hybrid DFT (HSE06) gives Cu2Ga2SeTe3 (No. 38) a computed E_g of 0.00 eV.
hybrid DFT (HSE06) gives BaSb3 (P21/c) (-3.6% biaxial strain in the (001) plane, other dimensions held) a computed E_g of 0.70 eV.
rev-vdW-DF2+SOC predicts that Cl6CoNi (No. 162) has a computed E_g of 0.00 eV.
DFT (r2SCAN) gives CrFe5Tl2 (I4/mmm) (remark: doubtful) a computed E_g of 0.00 eV.